Simulation summary

With PBEsol on HSE06 geometries, we obtain for Al on Zr's site next to Ta on Zr's site in monoclinic ZrO2 [P21/c] (charge -1, spin 1/2, about C1 symmetry, nucleus: Zr with 7 O at 2.04 to 2.28 Å, 3.4 Å from the atom with the most spin) (remark: hardly checked against measurements for such a metal; the isotropic part lacks core polarization) a ⁹¹Zr anisotropic hyperfine coupling constant b (A∥ = a + 2b) of 0.67 MHz.